First-principles data

Calculations on NiPt2Ir2 (C2/m) with r2SCAN yield a net magnetic moment μ of 0.2 μB/atom.

Calculations on Cs5HF4(1 1 0) surface (I4/m) (20.1 Å thick layer) with PBEsol+D3(BJ) (remark: doubtful: it includes the strain energy of another functional's geometry) yield a surface formation energy of 0.4 J m⁻².

With MACE-MPA-0 (machine-learned potential), we obtain for a neutral Ge vacancy in Mg2Rh3Ge2 (R-3m) (28-atom cell, from the pure elements) a ΔE_f of 2.5 eV.

With r2SCAN+SOC, we obtain for Ag3Au4 (Immm) a density of states within about 0.2 eV of the Fermi energy of 0.236 states/eV per atom.

Calculations on Ta4Zn3CaN4O8 (P-42m) with PBEsol (remark: doubtful: the gap is so narrow that the bands may be inverted) yield a m_e* of 0.18 m0.

With HISS, we obtain for the (010) surface of BaSbAs (P21/m) (10.7 Å film) an E_vac − E_F of 3.3 eV.

Calculations on AlIn3As4 (R-3m) with PBEsol yield a density of states within about 0.4 eV of the Fermi energy of 0.463 states/eV per atom.

Calculations on Ca substituting for Na in Na2AgP (Cmcm) (1 in 16) with HSE06 yield a theoretical maximum bandgap in the neighbourhood of the Fermi energy of 1.237 eV and a theoretical occupied-unoccupied gap of 0.000 eV.

Calculations on Fe substituting for Cu (site 1 of 2) in Zr2PtPdCu2In2 (P-4m2) (1 in 8) with PBEsol yield a density of states within about 0.4 eV of the Fermi energy of 0.446 states/eV per atom, a spin polarization near E_F of -1.46 %, a net spin magnetisation per cell of 2.136 Bohr magnetons and a largest single-site spin moment (m_max) of 2.050 Bohr magnetons.

Calculations on a neutral Te-site vacancy (V_Te) (4-fold site) in Sc3Te4 (Pbam) (28 atoms per supercell) with PBEsol yield a density of states within about 0.4 eV of the Fermi energy of 0.551 states/eV per atom.

Calculations on GaOs2Co2 (Cm) with MACE-MPA-0 (machine-learned potential) yield a bulk elastic modulus of 197 GPa.

With HISS, we obtain for the (101) surface of PdCo2Ge2 (P4/mbm) (8.8 Å film) (remark: doubtful) an E_vac − E_F of 4.4 eV.